{"compound": "Hf2SnSSe5", "space_group": "P3m1", "system": "-2% biaxial strain in the (0001) plane", "method": "r2SCAN+D3(BJ)", "reciprocal of the direction-averaged inverse hole effective mass [m_e]": 0.288, "E(ε) − E(0) [meV per atom]": 10.11, "mean in-plane stress (negative in compression) [GPa]": -3.276}